DFT results

optB88-vdW//r²SCAN+rVV10 run on Ru(0001) (clean surface), (cyclopentadienyl)tris(dimethylamido)hafnium adsorbed on a full inhibitor layer of butylamine (bound by BuNH2 → C4H10N* + ½ H2; 2.5 per nm²), less one molecule per cell,, 1.57 nm² surface unit cell (remark: not checked against measurements) finished: adsorption energy of the intact molecule, negative when bound = -1.82 eV
HSE06-D3(BJ)//r²SCAN+rVV10 run on β-Si3N4(0001) with 6.0 OH and 6.0 NH per nm², carrying the product of O-H* + Ru(tmm)(CO)3 → O-Ru(CO)3(tmm·H)*, H2 adsorbed, 1.50 nm² surface unit cell (remark: not checked against measurements; the slab has a lower form) finished: adsorption energy of the intact molecule, negative when bound = -0.09 eV
HSE06-D3(BJ)//r²SCAN+rVV10 run on model SiOCH: methylated a-SiO₂, 2.8 Si-CH₃ nm⁻², 1.4 OH nm⁻², pivalic acid adsorbed, 1.45 nm² surface unit cell (remark: not checked against measurements; one patch of a glass that a learned potential made; the slab may have a lower form) finished: adsorption energy of the intact molecule, negative when bound = -0.92 eV
optB88-vdW//r²SCAN+rVV10 run on bare Mo(110), tetrakis(dimethylamido)hafnium adsorbed on a full inhibitor layer of butanethiol (bound by BuSH → C4H9S* + ½ H2; 5.9 per nm²), less one molecule per cell,, 1.54 nm² cell (remark: not checked against measurements) finished: adsorption energy of the intact molecule, negative when bound = -0.80 eV
r²SCAN+rVV10 run on bare TiN(100), bis(ethylcyclopentadienyl)ruthenium adsorbed on a full inhibitor layer of trichloro(propyl)silane (bound by Si(nPr)Cl3 → SiC3H7Cl2* + Cl*; 1.7 per nm²), less one molecule per cell,, 1.78 nm² cell (remark: not checked against measurements) finished: adsorption energy of the intact molecule, negative when bound = -1.65 eV
r²SCAN+rVV10 run on a-Al₂O₃ with a surface OH coverage of 7.2 per nm², bis(ethylbenzene)molybdenum adsorbed on a full inhibitor layer of acetylacetone (enol) (bound by Hacac + OH* → C5H7O2* + H2O; 3.6 per nm²), less one molecule per cell,, 1.11 nm² surface unit cell (remark: not checked against measurements; crowded by its periodic images; one patch of a glass that a learned potential made; the slab has a lower form) finished: adsorption energy of the intact molecule, negative when bound = -0.77 eV
rev-vdW-DF2//r²SCAN+rVV10 run on W(110) (clean surface), triethylaluminium adsorbed on a full inhibitor layer of (dimethylamino)trimethylsilane (bound by SiMe3(NMe2) → SiC5H14N* + ½ H2; 2.0 per nm²), 1.48 nm² surface unit cell (remark: not checked against measurements) finished: adsorption energy of the intact molecule, negative when bound = -0.58 eV
ωB97M-V//r²SCAN+rVV10 run on a-HfO₂ with a surface OH coverage of 6.7 per nm², bis(cyclopentadienyl)dimethylhafnium adsorbed on a full inhibitor layer of butanethiol (bound by BuSH + OH* → C4H9S* + H2O; 3.3 per nm²), less one molecule per cell,, 1.19 nm² surface unit cell (remark: not checked against measurements; one patch of a glass that a learned potential made) finished: adsorption energy of the intact molecule, negative when bound = -0.94 eV
optB88-vdW//r²SCAN+rVV10 run on Cu(111) (clean surface), tricarbonyl(trimethylenemethane)ruthenium adsorbed on a full inhibitor layer of butylamine (bound by BuNH2 → C4H10N* + ½ H2; 6.1 per nm²), 1.48 nm² surface unit cell (remark: not checked against measurements) finished: adsorption energy of the intact molecule, negative when bound = -0.40 eV